| compound | case | theory | remark | mean length of the bonds involved in the stretch [Å] | Cartesian interatomic force constant along the bond [eV/Å²] |
|---|---|---|---|---|---|
| hydroxylated α-cristobalite SiO2(101) (single silanols, 4.9 OH/nm²) | band of the Hf-Cl stretch of Cl bonded to Hf (the lower in wavenumber of 2 such; one mode per cell) at the reacting site after the step Ta-O-H* + HfCl4 → Ta-O-HfCl3* + HCl (earlier: TaCl5 binds at O-H and loses Cl as HCl, then H2O replaces the grafted group's Cl with OH, releasing HCl (four times)), cell area 1.6 nm² | r2SCAN+rVV10 | the product may have lower forms | 2.417 | 8.9 |